Simulation summary

Compound; Case; Functional; Remark; Result
gaseous 1-isopropylcyclopentadiene (iPrCpH); C atom (bonded to H and 3 C), isolated molecule; HSE06 ΔSCF on r2SCAN+rVV10 geometries; -; "C 1s binding energy (referenced to the vacuum level, calibrated to one measured line) 290.72 eV; C 1s CLS relative to C coordinated to 4 H in an isolated CH₄ molecule -0.12 eV"
SiO₂ (amorphous, 4.1 surface OH per nm²); "C atom (in C8H18MoN2; bonded to N and 3 C; C-N 1.44 Å, C-C 1.53 Å) of the adsorbed product of the step O-H* + O-Mo(NtBu)2(NMe2)* → (O)2Mo(NtBu)2* + HNMe2 (earlier: Mo(NtBu)2(NMe2)2 binds at O-H and loses NMe2 as HNMe2), coverage 0.69 per nm²"; HSE06 ΔSCF on r2SCAN+rVV10 geometries; "its lab check passed, but had no case like this; one small patch, and a learned potential made the glass; the surface is metastable, as it has a lower form; the product may have lower forms"; BE(C 1s) relative to E_vac of the surface prior to adsorption (single-line experimental calibration) 291.83 eV
clean α-Al₂O₃(0001) slab; "C atom (in C2H6N; bonded to 3 H and N; one of 2 alike) of reacted SiMe2(NMe2)2 (split into C4H12NSi (on Al and O) and C2H6N (on Al)), coverage 0.73 per nm²"; r2SCAN ΔSCF on r2SCAN+rVV10 geometries; "its lab check passed, but had no case like this; other products may be lower"; BE(C 1s) relative to E_vac of the surface prior to adsorption (single-line experimental calibration) 289.87 eV
Ru(0001)-(2×2) with 0.25 ML of O in hcp sites; "C atom (in C10H9Ru; bonded to H, 2 C and Ru; one of 8 alike) of the adsorbed product of the step RuCp2 → C10H9Ru* + H* (RuCp2 dissociates at a C-H bond of a ring), coverage 0.99 per nm²"; r2SCAN ΔSCF on r2SCAN+rVV10 geometries; "its lab check passed, but had no case like this; the product may have lower forms; the hole is probably overscreened in this small cell; a charge-transfer final state, so the main line may lie higher"; C 1s core-electron binding energy (CEBE) from EF on a scale anchored to one measured line 284.75 eV
bare monoclinic HfO2(-111); "C atom (bonded to 2 H and 2 C; one of 2 alike) of intact adsorbed Ru(EtCp)2, coverage 0.76 per nm²"; HSE06 ΔSCF on r2SCAN+rVV10 geometries; its lab check passed, but had no case like this; BE(C 1s) relative to E_vac of the surface prior to adsorption (single-line experimental calibration) 290.44 eV
clean (110)-oriented NiAl surface; C atom (bonded to 3 H and O) of intact adsorbed SiMe3(OMe), coverage 1.08 per nm²; PBEsol ΔSCF on r2SCAN+rVV10 geometries; "its lab check passed, but had no case like this; the hole is probably overscreened in this small cell"; C 1s core-electron binding energy (CEBE) from EF on a scale anchored to one measured line 286.39 eV
gaseous tris(N,N'-diisopropylformamidinato)indium (In(iPr-fmd)3); "C atom (bonded to H and 2 N; one of 3 alike), isolated molecule"; RPBE ΔSCF on r2SCAN+rVV10 geometries; its lab check passed, but lacked some of these elements; "C 1s binding energy (referenced to the vacuum level, calibrated to one measured line) 291.04 eV; C 1s CLS relative to C coordinated to 4 H in an isolated CH₄ molecule 0.20 eV"
bare Pnma-NiSi(010) (shortest cell edge along b); "C atom (bonded to 3 H and Al, and to Ni of the surface; C-Al 2.14 Å, C-surface Ni 2.15 Å) of intact adsorbed AlMe3, coverage 0.89 per nm²"; r2SCAN ΔSCF on r2SCAN+rVV10 geometries; "its lab check passed, but had no case like this; the thin slab distorts; the surface is metastable, as it has a lower form; at best metastable, as a reacted form is lower"; C 1s core-electron binding energy (CEBE) from EF on a scale anchored to one measured line 283.74 eV
gaseous dichlorobis(cyclopentadienyl)zirconium (ZrCp2Cl2); "C atom (bonded to H, 2 C and Zr; one of 10 alike), isolated molecule"; PBEsol ΔSCF on r2SCAN+rVV10 geometries; its lab check passed, but lacked some of these elements; "C 1s binding energy (referenced to the vacuum level, calibrated to one measured line) 290.60 eV; C 1s CLS relative to C coordinated to 4 H in an isolated CH₄ molecule -0.24 eV"
adsorbate-free Rh(111); C atom (bonded to 3 H and C) of intact adsorbed EtCOOH, coverage 1.01 per nm²; r2SCAN ΔSCF on r2SCAN+rVV10 geometries; "its lab check passed, but had no case like this; the hole is probably overscreened in this small cell; a charge-transfer final state, so the main line may lie higher"; C 1s core-electron binding energy (CEBE) from EF on a scale anchored to one measured line 285.59 eV
NH₂/NH-terminated β-Si₃N₄(0001) with 6.0 NH₂ nm⁻² and 6.0 NH nm⁻²; "C atom (in CH5GaN; bonded to 3 H and Ga) of the adsorbed product of the step N-GaMe2* + NH3 → N-GaMe(NH2)* + CH4 (earlier: GaMe3 binds at N-H and loses Me as CH4), coverage 0.67 per nm²"; HSE06 ΔSCF on r2SCAN+rVV10 geometries; "its lab check passed, but had no case like this; the product may have lower forms"; BE(C 1s) relative to E_vac of the surface prior to adsorption (single-line experimental calibration) 287.88 eV
bare W(110); "C atom (in C8H13Pt; bonded to 3 H and Pt, and to W of the surface) of reacted Pt(MeCp)Me3 (split into C8H13Pt (on W) and CH3 (on W)), coverage 0.88 per nm²"; RPBE ΔSCF on r2SCAN+rVV10 geometries; "its lab check passed, but had no case like this; other products may be lower"; C 1s core-electron binding energy (CEBE) from EF on a scale anchored to one measured line 283.94 eV
gaseous pyrrolidine; "C atom (bonded to 2 H, N and C; one of 2 alike), isolated molecule"; r2SCAN ΔSCF on r2SCAN+rVV10 geometries; -; "C 1s binding energy (referenced to the vacuum level, calibrated to one measured line) 291.16 eV; C 1s CLS relative to C coordinated to 4 H in an isolated CH₄ molecule 0.32 eV; C 1s XPS shift due to initial-state effects, relative to C with 4 bonded H neighbors in CH₄ vapor 1.03 eV; final-state relaxation contribution to the C 1s chemical shift from carbon bonded to 4 hydrogen atoms in the free CH₄ molecule -0.71 eV"
adsorbate-free Mo(110); C atom (bonded to H and 2 C, and to 2 Mo of the surface) of intact adsorbed PhSH, coverage 0.89 per nm²; PBEsol ΔSCF on r2SCAN+rVV10 geometries; "its lab check passed, but had no case like this; at best metastable, as a reacted form is lower"; C 1s core-electron binding energy (CEBE) from EF on a scale anchored to one measured line 284.75 eV
bare (111) slab of bixbyite-phase In₂O₃; "C atom (in C5H7O2; bonded to 3 H and C; one of 2 alike) of reacted acetylacetone (enol) (split into C5H7O2 (on In) and H (on O)), coverage 0.56 per nm²"; HSE06 ΔSCF on r2SCAN+rVV10 geometries; other products may be lower; BE(C 1s) relative to E_vac of the surface prior to adsorption (single-line experimental calibration) 290.32 eV
adsorbate-free Cu(111); "C atom (in CO; bonded to O, and to 3 Cu of the surface) of reacted tricarbonyl(1,3-cyclohexadiene)ruthenium (split into C8H8O2Ru (on Cu) and CO (on Cu)), coverage 1.14 per nm²"; r2SCAN ΔSCF on r2SCAN+rVV10 geometries; "its lab check passed, but had no case like this; other products may be lower"; C 1s core-electron binding energy (CEBE) from EF on a scale anchored to one measured line 285.63 eV
gaseous bis(cyclopentadienyl)dimethylhafnium (HfCp2Me2); "C atom (bonded to 3 H and Hf; one of 2 alike), isolated molecule"; r2SCAN ΔSCF on r2SCAN+rVV10 geometries; its lab check passed, but lacked some of these elements; "C 1s binding energy (referenced to the vacuum level, calibrated to one measured line) 288.43 eV; C 1s CLS relative to C coordinated to 4 H in an isolated CH₄ molecule -2.42 eV; C 1s XPS shift due to initial-state effects, relative to C with 4 bonded H neighbors in CH₄ vapor -0.96 eV; final-state relaxation contribution to the C 1s chemical shift from carbon bonded to 4 hydrogen atoms in the free CH₄ molecule -1.46 eV"
adsorbate-free Co(0001); "C atom (in C4H10Ga; bonded to 2 H, C and Ga; one of 2 alike) of reacted GaEt3 (split into C4H10Ga (on Co) and C2H5 (on Co)), coverage 1.19 per nm²"; RPBE ΔSCF on r2SCAN+rVV10 geometries; "its lab check passed, but had no case like this; other products may be lower"; C 1s core-electron binding energy (CEBE) from EF on a scale anchored to one measured line 283.26 eV
clean (100)-oriented TiN surface; "C atom (bonded to H, C and N; one of 2 alike) of intact adsorbed 1,3-dimethylimidazol-2-ylidene, coverage 0.86 per nm²"; PBEsol ΔSCF on r2SCAN+rVV10 geometries; "its lab check passed, but had no case like this; the hole is probably overscreened in this small cell; a charge-transfer final state, so the main line may lie higher"; C 1s core-electron binding energy (CEBE) from EF on a scale anchored to one measured line 286.60 eV
gaseous triethylindium (InEt3); "C atom (bonded to 3 H and C; one of 3 alike), isolated molecule"; r2SCAN ΔSCF on r2SCAN+rVV10 geometries; its lab check passed, but lacked some of these elements; "C 1s binding energy (referenced to the vacuum level, calibrated to one measured line) 290.26 eV; C 1s CLS relative to C coordinated to 4 H in an isolated CH₄ molecule -0.58 eV; C 1s XPS shift due to initial-state effects, relative to C with 4 bonded H neighbors in CH₄ vapor 0.17 eV; final-state relaxation contribution to the C 1s chemical shift from carbon bonded to 4 hydrogen atoms in the free CH₄ molecule -0.75 eV"
p(2×2)-O/Ir(111) (0.25 ML, fcc hollow); "C atom (in C6H15O3Si; bonded to 3 H and C; 5.3 Å above the adsorbate-free surface's top heavy atom; one of 2 alike) of reacted Si(OEt)4 (split into C6H15O3Si (on Ir and O) and C2H5O (on Ir)), coverage 0.98 per nm²"; PBEsol ΔSCF on r2SCAN+rVV10 geometries; "its lab check passed, but had no case like this; other products may be lower; the hole is probably overscreened in this small cell; a charge-transfer final state, so the main line may lie higher"; C 1s core-electron binding energy (CEBE) from EF on a scale anchored to one measured line 285.34 eV
Si(100)-(2×1), with one F on each dimer atom; "C atom (in CH3; bonded to 3 H, and to Si of the surface) of reacted GaMe3 (split into C2H6Ga (on Si) and CH3 (on Si)), coverage 0.85 per nm²"; HSE06 ΔSCF on r2SCAN+rVV10 geometries; "its lab check passed, but had no case like this; other products may be lower"; BE(C 1s) relative to E_vac of the surface prior to adsorption (single-line experimental calibration) 289.71 eV
bare RuAl(110); "C atom (in CH3In; bonded to 3 H and In) of reacted InMe3 (split into CH3In (on Al and Ru) and 2 × CH3 (on Al and Ru)), coverage 1.00 per nm²"; PBEsol ΔSCF on r2SCAN+rVV10 geometries; "its lab check passed, but had no case like this; other products may be lower; a charge-transfer final state, so the main line may lie higher"; C 1s core-electron binding energy (CEBE) from EF on a scale anchored to one measured line 283.84 eV
hydrogen-passivated Si₀.₅Ge₀.₅(100)-2×1 surface (one H on each dimer atom); "C atom (in C5H13AlO; bonded to 3 H and C; one of 2 alike) of reacted AlMe2(OiPr) (inserted into a surface Ge-Si bond), coverage 0.82 per nm²"; HSE06 ΔSCF on r2SCAN+rVV10 geometries; "its lab check passed, but had no case like this; one random arrangement of the alloy; other products may be lower"; BE(C 1s) relative to E_vac of the surface prior to adsorption (single-line experimental calibration) 289.92 eV
pristine wurtzite ZnO(10-10); "C atom (in C2H6N; bonded to 3 H and N; one of 2 alike) of the adsorbed product of the step SiMe3(NMe2) → SiMe3* + NMe2*, coverage 0.75 per nm²"; r2SCAN ΔSCF on r2SCAN+rVV10 geometries; "its lab check passed, but had no case like this; the product may have lower forms"; BE(C 1s) relative to E_vac of the surface prior to adsorption (single-line experimental calibration) 290.04 eV
gaseous N,N'-dimethyl-2,4-pentanediimine (enamine) (Hnacnac); "C atom (bonded to N and 2 C; C-N 1.34 Å, C-C 1.38 to 1.50 Å), isolated molecule"; PBEsol ΔSCF on r2SCAN+rVV10 geometries; -; "C 1s binding energy (referenced to the vacuum level, calibrated to one measured line) 291.06 eV; C 1s CLS relative to C coordinated to 4 H in an isolated CH₄ molecule 0.22 eV"
hydroxylated monoclinic ZrO₂(-111) surface (4.5 bridging OH/nm²); "C atom (bonded to 3 H and N; one of 2 alike) of intact adsorbed SiMe3(NMe2), coverage 0.75 per nm²"; HSE06 ΔSCF on r2SCAN+rVV10 geometries; "its lab check passed, but had no case like this; a bond of the surface opens"; BE(C 1s) relative to E_vac of the surface prior to adsorption (single-line experimental calibration) 290.09 eV
gaseous (tert-butyl)tris(dimethylamido)tin (Sn(tBu)(NMe2)3); "C atom (bonded to 3 H and N; one of 6 alike), isolated molecule"; PBEsol ΔSCF on r2SCAN+rVV10 geometries; -; "C 1s binding energy (referenced to the vacuum level, calibrated to one measured line) 290.86 eV; C 1s CLS relative to C coordinated to 4 H in an isolated CH₄ molecule 0.02 eV"
clean Si-Co-Si trilayer-terminated CoSi₂(111); "C atom (in C3H5O; bonded to 3 H and C) of reacted EtCOOH (split into C3H5O (on Co and Si) and OH (on Si)), coverage 0.91 per nm²"; r2SCAN ΔSCF on r2SCAN+rVV10 geometries; "its lab check passed, but had no case like this; other products may be lower"; C 1s core-electron binding energy (CEBE) from EF on a scale anchored to one measured line 284.39 eV